Calculated properties

With LDA (VWN), we obtain for LaYAlGa (I-4m2) (remark: doubtful: it includes the strain energy of another functional's geometry) a mixing enthalpy with respect to Fm-3m LaYAl2 and Fm-3m LaYGa2 of 10.98 meV atom⁻¹.